Simulation summary

ordered Rb$_{0.5}$K$_{0.5}$IO$_3$ (Pm, monoclinic), neutral hydrogen interstitial, 30-atom supercell
functional: PBEsol
net spin magnetization integrated over the cell: 1 Bohr magnetons

RbCu$_2$I$_3$ (Pnma, orthorhombic), cesium at the rubidium position, on 1 of 8 sublattice sites
functional: r2SCAN
substitution energy: -0.14 eV

In$_4$Ga$_2$PAs$_5$ (Pmm2, orthorhombic), neutral vacant arsenic site (site 4 of 5), relative to the pure elements, supercell of 24 atoms
functional: PBEsol
energy of formation: 2.04 eV

MgCd7O8 (P3m1), Cu substituting for Cd (site 1 of 3), 7.14% Cu
functional: SCAN+rVV10
calculated highest occupied to lowest unoccupied eigenvalue gap: 0.000 eV

W2VReS8 (Imm2, No. 44)
functional: rVV10
calculated largest energy gap near the Fermi level: 0.461 eV
calculated highest occupied to lowest unoccupied eigenvalue gap: 0.461 eV

NbRh$_5$, film, in (100) orientation,, approximately 8 Å thick, with Hf on the outermost Nb sites
functional: r2SCAN
electronic density of states near the Fermi level (within about 0.2 eV): 1.262 states/eV per atom

Ni2Zn2Ge (P-3m1)
functional: BEEF-vdW
electronic density of states near the Fermi level (within about 0.2 eV): 0.438 states/eV per atom

BaNb2O6 (Pbam)
functional: HSE06
lattice parameter along the a axis: 6.102 Å
lattice constant b: 10.51 Å
lattice parameter c: 3.877 Å
density ρ: 5.597 g/cm^3
mean nearest-neighbour distance: 1.980 Å
minimum distance between any two atoms: 1.861 Å
experiment: BaNb2O6 (phase not stated): density 5.44 g/cm³